First-principles data

Within r2SCAN, an O atom (bonded to 2 In and 1 Zn at 1.95 to 2.06 Å) in amorphous InGaZnO_x (In/Ga/Zn molar ratio 3/1/2) (pristine structure from quench run 7) (remark: such values missed their lab check; a learned potential made the glass) is found to have an electric quadrupole coupling constant C_Q of the O-17 nucleus of 4.95 MHz and a quadrupolar asymmetry parameter η<sub>Q</sub> of 0.49.
The (100) surface of PtAl2 (Fm-3m) (outer planes as cut: Al2/Pt/Al2/Pt at depths of 0.0/1.5/3.0/4.4 Å) was studied in rev-vdW-DF2 (remark: not checked against measurements), where its surface energy (at mid-range chemical potentials) equals 1.65 J/m^2, its surface energy (Al-poor limit) equals 1.82 J/m^2 and its surface energy (Al-rich limit) equals 1.48 J/m^2.
Si<sub>i</sub> diffusion in baddeleyite (ZrO<sub>2</sub>) (path: the lowest for long-range travel within one plane, charge +4) was studied in r2SCAN (remark: not checked against measurements), where its migration energy ΔE<sub>m</sub> equals 2.24 eV, its ΔV<sub>m</sub> (> 0 if the migration barrier rises under compression) equals -7.7 Å^3, its biaxial strain sensitivity of the activation energy for migration, (001) plane, tension positive equals -77 meV/% and its dE_m/dε (uniaxial stress ∥ [100], tensile ε > 0) equals 158 meV/%.
gaseous FNO (name: nitrosyl fluoride) was studied in B2GP-PLYP-D3(BJ)//ωB97X-D3(BJ) (remark: not checked against measurements), where its vertical ionization potential equals 13.19 eV, its adiabatic IP (cation fragments into a weakly bound complex) equals 11.73 eV, its vertical electron affinity equals 0.30 eV, its AEA to a markedly elongated anion structure equals 1.33 eV and its VDE (anion optimizes to a highly stretched structure) equals 2.14 eV.